According to r2SCAN shifted to the HSE06 gap, Sr2NpO6H [No. 1] has a refractive index at long wavelengths of 1.96, an electronic permittivity of 3.84, a refractive index at 589 nm of 2.02, a birefringence at long wavelengths of 0.138, a birefringence at 589 nm of 0.142 and a Abbe number of 18.
According to r2SCAN+rVV10 shifted to the HSE06 gap, MnSb2Te4 [No. 12] has a refractive index at long wavelengths of 4.45, an electronic permittivity of 19.8, a refractive index at 589 nm of 5.31, a birefringence at long wavelengths of 0.520, a birefringence at 589 nm of 1.121 and an onset of direct absorption at 1 per μm of 1.22 eV.
At the r2SCAN+rVV10 shifted to the HSE06 gap level, Tl2CrZr2Se6 [C2/m] shows a refractive index at long wavelengths of 3.46, an electronic permittivity of 12.0, a refractive index at 589 nm of 3.05, a birefringence at long wavelengths of 0.788, a birefringence at 589 nm of 0.441 and an onset of direct absorption at 1 per μm of 0.97 eV.
According to r2SCAN shifted to the HSE06 gap, MgSe2O7 [P-1] has a refractive index at long wavelengths of 1.66, an electronic permittivity of 2.74, a refractive index at 589 nm of 1.68, a birefringence at long wavelengths of 0.020, a birefringence at 589 nm of 0.018 and a Abbe number of 46.
According to r2SCAN+U shifted to the HSE06 gap, K2NiWO10P2 [No. 92] has a refractive index at long wavelengths of 1.75, an electronic permittivity of 3.07, a refractive index at 589 nm of 1.79, a birefringence at long wavelengths of 0.042, a birefringence at 589 nm of 0.048 and a Abbe number of 30.
At the r2SCAN+rVV10 shifted to the HSE06 gap level, K2CuNbS4 [Fddd] shows a refractive index at long wavelengths of 2.25, an electronic permittivity of 5.08, a refractive index at 589 nm of 2.43, a birefringence at long wavelengths of 0.223, a birefringence at 589 nm of 0.265 and an onset of direct absorption at 1 per μm of 2.78 eV.
At the r2SCAN shifted to the HSE06 gap level, AgNa2P2O7 [No. 15] shows a refractive index at long wavelengths of 1.74, an electronic permittivity of 3.03, a refractive index at 589 nm of 1.89, a birefringence at long wavelengths of 0.061, a birefringence at 589 nm of 0.111 and an onset of direct absorption at 1 per μm of 2.34 eV.
According to r2SCAN+rVV10 shifted to the HSE06 gap, MoO2F2 [No. 26] has a refractive index at long wavelengths of 1.73, an electronic permittivity of 2.98, a refractive index at 589 nm of 1.77, a birefringence at long wavelengths of 0.184, a birefringence at 589 nm of 0.209 and a Abbe number of 24.
At the r2SCAN+rVV10 shifted to the HSE06 gap level, CuRb3Te2 [No. 167] shows a refractive index at long wavelengths of 1.95, an electronic permittivity of 3.81, a refractive index at 589 nm of 2.07, a birefringence at long wavelengths of 0.219, a birefringence at 589 nm of 0.279 and a Abbe number of 10.
At the r2SCAN+rVV10 shifted to the HSE06 gap level, TlAgTcCl6 [P-31c] shows a refractive index at long wavelengths of 2.08, an electronic permittivity of 4.34, a refractive index at 589 nm of 2.31, a birefringence at long wavelengths of 0.050, a birefringence at 589 nm of 0.107 and an onset of direct absorption at 1 per μm of 2.36 eV.
At the r2SCAN+rVV10 shifted to the HSE06 gap level, NpCs2O2Se2 [No. 12] shows a refractive index at long wavelengths of 2.24, an electronic permittivity of 5.01, a refractive index at 589 nm of 3.26, a birefringence at long wavelengths of 0.506, a birefringence at 589 nm of 2.553 and an onset of direct absorption at 1 per μm of 1.87 eV.
At the r2SCAN+rVV10 shifted to the HSE06 gap level, C7H14Cl2N4O2Zn [No. 2] shows a refractive index at long wavelengths of 1.65, an electronic permittivity of 2.71, a refractive index at 589 nm of 1.67, a birefringence at long wavelengths of 0.141, a birefringence at 589 nm of 0.151 and a Abbe number of 45.
According to r2SCAN+rVV10 shifted to the HSE06 gap, C5H9NS2 [P-1] has a refractive index at long wavelengths of 1.79, an electronic permittivity of 3.22, a refractive index at 589 nm of 1.84, a birefringence at long wavelengths of 0.307, a birefringence at 589 nm of 0.356 and a Abbe number of 24.
At the r2SCAN+rVV10 shifted to the HSE06 gap level, InAgRb2Br6 [No. 14] shows a refractive index at long wavelengths of 1.98, an electronic permittivity of 3.92, a refractive index at 589 nm of 2.11, a birefringence at long wavelengths of 0.010, a birefringence at 589 nm of 0.020 and an onset of direct absorption at 1 per μm of 2.53 eV.
According to r2SCAN+rVV10 shifted to the HSE06 gap, C13H16N2O9 [P21] has a refractive index at long wavelengths of 1.66, an electronic permittivity of 2.75, a refractive index at 589 nm of 1.68, a birefringence at long wavelengths of 0.208, a birefringence at 589 nm of 0.232 and a Abbe number of 36.
According to r2SCAN+rVV10 shifted to the HSE06 gap, wurtzite MgTe [No. 186] has a refractive index at long wavelengths of 2.27, an electronic permittivity of 5.17, a refractive index at 589 nm of 2.41, a birefringence at long wavelengths of 0.017, a birefringence at 589 nm of 0.022 and a Abbe number of 13.
According to r2SCAN shifted to the HSE06 gap, Pb2NaIO6 [No. 225] has a refractive index at long wavelengths of 2.16, an electronic permittivity of 4.66, a refractive index at 589 nm of 2.22, a Abbe number of 26, an onset of direct absorption at 1 per μm of 4.44 eV and a theoretical onset above band gap of 0.17 eV.
At the r2SCAN shifted to the HSE06 gap + spin-orbit coupling level, CsP2AtO8 [No. 12] shows a refractive index at long wavelengths of 1.88, an electronic permittivity of 3.53, a refractive index at 589 nm of 1.99, a birefringence at long wavelengths of 0.104, a birefringence at 589 nm of 0.151 and a Abbe number of 8.3.
According to r2SCAN+U shifted to the HSE06 gap, VCdTl2F6 [No. 225] has a refractive index at long wavelengths of 1.78, an electronic permittivity of 3.18, a refractive index at 589 nm of 1.82, an onset of direct absorption at 1 per μm of 2.87 eV, a theoretical onset above band gap of 1.34 eV and an onset of direct absorption at 10 per μm of 5.50 eV.
At the r2SCAN+rVV10 shifted to the HSE06 gap level, C8H5F3N2 [No. 145] shows a refractive index at long wavelengths of 1.74, an electronic permittivity of 3.02, a refractive index at 589 nm of 1.79, a birefringence at long wavelengths of 0.210, a birefringence at 589 nm of 0.237 and a Abbe number of 18.
At the r2SCAN+U shifted to the HSE06 gap level, CeLaNa2F8 [No. 119] shows a refractive index at long wavelengths of 1.46, an electronic permittivity of 2.13, a refractive index at 589 nm of 1.47, a birefringence at long wavelengths of 0.010, a birefringence at 589 nm of 0.011 and a Abbe number of 100.
At the r2SCAN shifted to the HSE06 gap level, RhKO2 [No. 166] shows a refractive index at long wavelengths of 2.29, an electronic permittivity of 5.24, a refractive index at 589 nm of 2.39, a birefringence at long wavelengths of 0.338, a birefringence at 589 nm of 0.411 and a Abbe number of 16.
At the r2SCAN+rVV10 shifted to the HSE06 gap level, Tl3AsS3 [No. 160] shows a refractive index at long wavelengths of 2.99, an electronic permittivity of 8.95, a refractive index at 589 nm of 3.40, a birefringence at long wavelengths of 0.175, a birefringence at 589 nm of 0.091 and an onset of direct absorption at 1 per μm of 1.65 eV.
According to r2SCAN shifted to the HSE06 gap, WSr3O6 [No. 9] has a refractive index at long wavelengths of 2.00, an electronic permittivity of 3.98, a refractive index at 589 nm of 2.04, a birefringence at long wavelengths of 0.018, a birefringence at 589 nm of 0.020 and a Abbe number of 29.
According to r2SCAN shifted to the HSE06 gap, Cu4Bi4S9 [No. 62] has a refractive index at long wavelengths of 3.42, an electronic permittivity of 11.7, a refractive index at 589 nm of 4.52, a birefringence at long wavelengths of 0.218, a birefringence at 589 nm of 0.324 and an onset of direct absorption at 1 per μm of 1.77 eV.
According to r2SCAN+rVV10 shifted to the HSE06 gap, KPmIn2I6 [R3] has a refractive index at long wavelengths of 2.13, an electronic permittivity of 4.55, a refractive index at 589 nm of 2.28, a birefringence at long wavelengths of 0.056, a birefringence at 589 nm of 0.087 and a Abbe number of 9.3.
At the r2SCAN+rVV10 shifted to the HSE06 gap level, C14H8N2 [No. 14] shows a refractive index at long wavelengths of 1.97, an electronic permittivity of 3.86, a refractive index at 589 nm of 2.10, a birefringence at long wavelengths of 0.794, a birefringence at 589 nm of 0.995 and a Abbe number of 8.4.
According to r2SCAN shifted to the HSE06 gap, LiAgZnF6 [P42nm] has a refractive index at long wavelengths of 1.89, an electronic permittivity of 3.55, a refractive index at 589 nm of 2.08, a birefringence at long wavelengths of 0.008, a birefringence at 589 nm of 0.095 and a Abbe number of 3.6.
At the r2SCAN shifted to the HSE06 gap level, IrTlRb2O4 [No. 119] shows a refractive index at long wavelengths of 2.26, an electronic permittivity of 5.11, a refractive index at 589 nm of 2.02, a birefringence at long wavelengths of 0.459, a birefringence at 589 nm of 0.495 and an onset of direct absorption at 1 per μm of 1.78 eV.
At the r2SCAN shifted to the HSE06 gap level, B4CO4 [I-4] shows a refractive index at long wavelengths of 1.87, an electronic permittivity of 3.50, a refractive index at 589 nm of 1.89, a birefringence at long wavelengths of 0.003, a birefringence at 589 nm of 0.003 and a Abbe number of 87.
According to r2SCAN shifted to the HSE06 gap, K2Ca2(CO3)3 [R3] has a refractive index at long wavelengths of 1.60, an electronic permittivity of 2.55, a refractive index at 589 nm of 1.61, a birefringence at long wavelengths of 0.019, a birefringence at 589 nm of 0.020 and a Abbe number of 65.
At the r2SCAN+U shifted to the HSE06 gap level, V4O7F5 [No. 1] shows a refractive index at long wavelengths of 2.07, an electronic permittivity of 4.30, a refractive index at 589 nm of 2.17, a birefringence at long wavelengths of 0.316, a birefringence at 589 nm of 0.337 and a Abbe number of 12.